{"formula": "amorphous In-Ga-Zn-O (In:Ga:Zn = 2:1:2)", "case": "O atom (bonded to 1 In and 2 Zn; 3.79 Å from the defect) at an O vacancy with one H 3.5 Å away (charge -1; as H on metal; the missing O was bonded to 1 In, 1 Ga and 1 Zn; the metals nearest to the vacant site are Zn at 1.7 Å, In at 1.9 Å, In at 2.4 Å, Zn at 3.3 Å and In at 3.4 Å)", "xc": "DFT (r2SCAN)", "remark": "not checked against measurements; a learned potential made the glass; it may ionize in a larger cell; metals trap two of the electrons, and in HSE06 such forms are almost never as stable as charge +1; without the cell's charged background, about 0.2 eV higher per unit of positive charge; with the core hole its sign may differ", "O 1s BE shift (initial state only) vs. mean O BE of the defect-free film [eV]": -0.23, "O 1s binding energy shift in the initial-state approximation, relative to the same atom without the defect [eV]": 0.04}
{"formula": "amorphous In-Ga-Zn oxide (In:Ga:Zn = 3:1:2)", "case": "O atom (bonded to 2 In and 2 Zn; 2.58 Å from the defect) at an O vacancy with one H 3.3 Å away (charge -1; as H on metal; the missing O was bonded to 3 In and 1 Zn; the metals nearest to the vacant site are In at 1.7 Å, In at 2.1 Å, In at 2.5 Å, In at 2.7 Å and Zn at 3.7 Å)", "xc": "DFT (r2SCAN)", "remark": "not checked against measurements; a learned potential made the glass; it may ionize in a larger cell; metals trap two of the electrons, and in HSE06 such forms are almost never as stable as charge +1; without the cell's charged background, about 0.2 eV higher per unit of positive charge; with the core hole its sign may differ", "O 1s BE shift (initial state only) vs. mean O BE of the defect-free film [eV]": 0.07, "O 1s binding energy shift in the initial-state approximation, relative to the same atom without the defect [eV]": 0.04}
{"formula": "amorphous In-Ga-Zn-O (In:Ga:Zn = 2:3:1)", "case": "O atom (bonded to 2 Ga and 2 Zn; 2.75 Å from the defect) at an O vacancy (charge +2; the missing O was bonded to 1 In and 2 Ga; nearest metals Ga at 2.2 Å, In at 2.2 Å, Ga at 2.8 Å, Zn at 3.0 Å and In at 3.1 Å)", "xc": "DFT (r2SCAN)", "remark": "not checked against measurements; a learned potential made the glass; without the cell's charged background, about 0.2 eV higher per unit of positive charge; with the core hole its sign may differ", "O 1s BE shift (initial state only) vs. mean O BE of the defect-free film [eV]": 0.42, "O 1s binding energy shift in the initial-state approximation, relative to the same atom without the defect [eV]": 0.12}
{"formula": "a-InZnO (In:Zn = 5:1)", "case": "O atom (bonded to 4 In; 3.22 Å from the defect) at an O vacancy holding two H (charge +2; as one H on metal and a hydroxyl; the missing O was bonded to 2 In and 1 Zn; nearest metals Zn at 1.8 Å, In at 2.2 Å, In at 2.5 Å, In at 3.4 Å and In at 3.4 Å)", "xc": "DFT (r2SCAN)", "remark": "not checked against measurements; a learned potential made the glass; without the cell's charged background, about 0.2 eV higher per unit of positive charge; with the core hole its sign may differ", "O 1s BE shift (initial state only) vs. mean O BE of the defect-free film [eV]": 0.28, "O 1s binding energy shift in the initial-state approximation, relative to the same atom without the defect [eV]": 0.17}
{"formula": "amorphous In-Ga-Zn oxide (In:Ga:Zn = 1:2:1)", "case": "O atom (bonded to 2 Ga and 1 Zn; 2.91 Å from the defect) at an O vacancy holding one H (charge -1; as H on metal; the missing O was bonded to 1 In and 2 Zn; nearest metals Zn at 1.7 Å, Zn at 1.9 Å, In at 2.3 Å, Ga at 3.3 Å and Ga at 3.7 Å)", "xc": "DFT (r2SCAN)", "remark": "not checked against measurements; a learned potential made the glass; metals trap two of the electrons, and in HSE06 such forms are almost never as stable as charge +1; without the cell's charged background, about 0.2 eV higher per unit of positive charge; with the core hole its sign may differ", "O 1s BE shift (initial state only) vs. mean O BE of the defect-free film [eV]": 0.90, "O 1s binding energy shift in the initial-state approximation, relative to the same atom without the defect [eV]": 0.17}
{"formula": "non-crystalline InGaZnO4", "case": "O atom (bonded to 1 In, 2 Ga and 1 Zn; 3.19 Å from the defect) at an O vacancy with one H 2.6 Å away (charge -1; as H on metal; the missing O was bonded to 1 In, 1 Ga and 1 Zn; the metals nearest to the vacant site are In at 1.5 Å, Ga at 1.6 Å, Ga at 2.6 Å, Ga at 3.5 Å and Ga at 3.6 Å)", "xc": "DFT (r2SCAN)", "remark": "not checked against measurements; a learned potential made the glass; the structure isn't a minimum in HSE06; metals trap two of the electrons, and in HSE06 such forms are almost never as stable as charge +1; without the cell's charged background, about 0.2 eV higher per unit of positive charge; with the core hole its sign may differ", "O 1s BE shift (initial state only) vs. mean O BE of the defect-free film [eV]": -0.37, "O 1s binding energy shift in the initial-state approximation, relative to the same atom without the defect [eV]": -0.32}
{"formula": "amorphous In-Ga-Zn oxide (In:Ga:Zn = 1:1:4)", "case": "O atom (bonded to 1 In and 3 Zn; 3.91 Å from the defect) at an O vacancy (charge +2; the missing O was bonded to 1 Ga and 3 Zn; nearest metals Ga at 1.8 Å, Zn at 2.0 Å, Zn at 2.3 Å, Zn at 2.5 Å and Ga at 2.9 Å)", "xc": "DFT (r2SCAN)", "remark": "not checked against measurements; a learned potential made the glass; without the cell's charged background, about 0.2 eV higher per unit of positive charge; with the core hole its sign may differ", "O 1s BE shift (initial state only) vs. mean O BE of the defect-free film [eV]": -0.53, "O 1s binding energy shift in the initial-state approximation, relative to the same atom without the defect [eV]": 0.08}
{"formula": "a-InZnO (In:Zn = 1:3)", "case": "O atom (bonded to 4 Zn; 3.26 Å from the defect) (the higher in shift of 2 such) at an O vacancy with one H 3.5 Å away (charge -1; as H on metal; the missing O was bonded to 1 In and 3 Zn; the metals nearest to the vacant site are Zn at 1.5 Å, Zn at 2.0 Å, Zn at 2.1 Å, In at 2.1 Å and In at 3.5 Å)", "xc": "DFT (r2SCAN)", "remark": "not checked against measurements; a learned potential made the glass; it may ionize in a larger cell; metals trap two of the electrons, and in HSE06 such forms are almost never as stable as charge +1; without the cell's charged background, about 0.2 eV higher per unit of positive charge; with the core hole its sign may differ", "O 1s BE shift (initial state only) vs. mean O BE of the defect-free film [eV]": 0.43, "O 1s binding energy shift in the initial-state approximation, relative to the same atom without the defect [eV]": -0.06}
{"formula": "amorphous Ga-Zn oxide (Ga:Zn = 5:1)", "case": "O atom (of a hydroxyl; neighbours Ga at 1.90 Å (which has 4 O), Ga at 2.04 Å (5 O); H at 0.982 Å; 0.98 Å from the defect) at interstitial H (charge +1; as a hydroxyl; nearest metals Ga at 2.3 Å, Ga at 2.4 Å, Ga at 2.6 Å, Zn at 2.6 Å and Ga at 3.1 Å)", "xc": "DFT (r2SCAN)", "remark": "not checked against measurements; a learned potential made the glass; without the cell's charged background, about 0.2 eV higher per unit of positive charge; with the core hole its sign may differ", "O 1s BE shift (initial state only) vs. mean O BE of the defect-free film [eV]": 1.06, "O 1s binding energy shift in the initial-state approximation, relative to the same atom without the defect [eV]": 0.94}
{"formula": "amorphous In-Ga-Zn-O (In:Ga:Zn = 1:4:1)", "case": "O atom (bonded to 4 Ga; to 3 Ga without the defect; 2.71 Å from the defect) at interstitial H (charge -1; as H on metal; nearest metals Ga at 1.5 Å, Ga at 2.6 Å, Ga at 2.6 Å, In at 2.9 Å and Zn at 3.2 Å)", "xc": "DFT (r2SCAN)", "remark": "not checked against measurements; a learned potential made the glass; usually not the lowest form at this charge; includes a lasting rearrangement of the glass; without the cell's charged background, about 0.2 eV higher per unit of positive charge; with the core hole its sign may differ", "O 1s BE shift (initial state only) vs. mean O BE of the defect-free film [eV]": 0.19, "O 1s binding energy shift in the initial-state approximation, relative to the same atom without the defect [eV]": 0.21}
{"formula": "a-GaZnO (Ga:Zn = 1:1)", "case": "O atom (bonded to 1 Ga and 2 Zn; 3.14 Å from the defect) at an O vacancy with one H 4.0 Å away (charge -1; as H on metal; the missing O was bonded to 2 Ga and 2 Zn; the metals nearest to the vacant site are Ga at 1.3 Å, Zn at 1.8 Å, Zn at 2.1 Å, Zn at 3.2 Å and Zn at 3.4 Å)", "xc": "DFT (r2SCAN)", "remark": "not checked against measurements; a learned potential made the glass; metals trap two of the electrons; without the cell's charged background, about 0.2 eV higher per unit of positive charge; with the core hole its sign may differ", "O 1s BE shift (initial state only) vs. mean O BE of the defect-free film [eV]": -0.30, "O 1s binding energy shift in the initial-state approximation, relative to the same atom without the defect [eV]": 0.02}
{"formula": "a-InZnO (In:Zn = 2:1)", "case": "O atom (bonded to 3 In and 1 Zn; 2.87 Å from the defect) at interstitial H (charge +1; as a hydroxyl; nearest metals Zn at 2.4 Å, In at 2.5 Å, Zn at 2.5 Å, In at 2.9 Å and Zn at 3.1 Å)", "xc": "DFT (r2SCAN)", "remark": "not checked against measurements; a learned potential made the glass; without the cell's charged background, about 0.2 eV higher per unit of positive charge; with the core hole its sign may differ", "O 1s BE shift (initial state only) vs. mean O BE of the defect-free film [eV]": -0.65, "O 1s binding energy shift in the initial-state approximation, relative to the same atom without the defect [eV]": -0.04}
{"formula": "a-InGaO (In:Ga = 3:1)", "case": "O atom (bonded to 4 In; 3.80 Å from the defect) at interstitial H (charge +1; as a hydroxyl; nearest metals In at 2.4 Å, In at 2.6 Å, In at 2.6 Å, In at 2.8 Å and In at 2.9 Å)", "xc": "DFT (r2SCAN)", "remark": "not checked against measurements; a learned potential made the glass; without the cell's charged background, about 0.2 eV higher per unit of positive charge; with the core hole its sign may differ", "O 1s BE shift (initial state only) vs. mean O BE of the defect-free film [eV]": 0.30, "O 1s binding energy shift in the initial-state approximation, relative to the same atom without the defect [eV]": 0.04}
{"formula": "a-GaZnO (Ga:Zn = 1:2)", "case": "O atom (bonded to 1 Ga and 3 Zn; 2.95 Å from the defect) at an O vacancy holding two H (charge +2; as one H on metal and a hydroxyl; the missing O was bonded to 1 Ga and 3 Zn; nearest metals Ga at 1.7 Å, Zn at 2.3 Å, Zn at 2.8 Å, Zn at 3.0 Å and Zn at 3.4 Å)", "xc": "DFT (r2SCAN)", "remark": "not checked against measurements; a learned potential made the glass; without the cell's charged background, about 0.2 eV higher per unit of positive charge; with the core hole its sign may differ", "O 1s BE shift (initial state only) vs. mean O BE of the defect-free film [eV]": 0.22, "O 1s binding energy shift in the initial-state approximation, relative to the same atom without the defect [eV]": -0.03}
{"formula": "a-InGaO (In:Ga = 1:2)", "case": "O atom (bonded to 2 In and 1 Ga; 3.61 Å from the defect) at interstitial H (charge -1; as H on metal; nearest metals Ga at 1.6 Å, Ga at 1.8 Å, Ga at 2.9 Å, Ga at 3.1 Å and In at 3.2 Å)", "xc": "DFT (r2SCAN)", "remark": "not checked against measurements; a learned potential made the glass; usually not the lowest form at this charge; includes a lasting rearrangement of the glass; without the cell's charged background, about 0.2 eV higher per unit of positive charge; with the core hole its sign may differ", "O 1s BE shift (initial state only) vs. mean O BE of the defect-free film [eV]": -0.05, "O 1s binding energy shift in the initial-state approximation, relative to the same atom without the defect [eV]": -0.72}
{"formula": "non-crystalline Ga2O3", "case": "O atom (bonded to 3 Ga; 3.91 Å from the defect) at interstitial H (charge +1; as a hydroxyl; nearest metals Ga at 2.3 Å, Ga at 2.3 Å, Ga at 2.5 Å, Ga at 2.5 Å and Ga at 3.1 Å)", "xc": "DFT (r2SCAN)", "remark": "not checked against measurements; a learned potential made the glass; without the cell's charged background, about 0.2 eV higher per unit of positive charge; with the core hole its sign may differ", "O 1s BE shift (initial state only) vs. mean O BE of the defect-free film [eV]": -0.09, "O 1s binding energy shift in the initial-state approximation, relative to the same atom without the defect [eV]": 0.04}